diamond (carbon), v_C-Ge_C complex, charge +1, spin 1/2, about C2h symmetry, nucleus: C with 3 C at 1.51 to 1.53 Å and 1 Ge at 2.02 Å, with the most spin, mean of 2 alike by DFT-HSE06 -> carbon-13 contact hyperfine coupling 85.4 MHz, axial component b of the carbon-13 hyperfine tensor (A∥ = a + 2b) 26.7 MHz, N↑ − N↓ in the atom's Voronoi cell 0.229 electrons, site-projected net spin of s character (PAW sphere) 0.016 electrons, p-orbital spin population in the atom's PAW sphere 0.146 electrons
4H-SiC [P63mc], interstitial Si, 4H polytype, charge +1, spin 1/2, about C1 symmetry, nucleus: C with 4 Si at 1.87 to 1.90 Å, 6.64 Å from the atom with the most spin by DD-PBE0 on HSE06 geometries (remark: this charge is never the stable one; probably depends on the cell's size; sensitive to the k-mesh; rough, as it's sensitive to the k-mesh) -> carbon-13 contact hyperfine coupling 29.3 MHz, axial component b of the carbon-13 hyperfine tensor (A∥ = a + 2b) -0.35 MHz